First-principles data

* In2Ga2As3N [Pm]: DFT (PBEsol) mixing energy relative to InGaN<sub>2</sub> and InGaAs<sub>2</sub> in the Pmc21 structure 106.8 meV atom⁻¹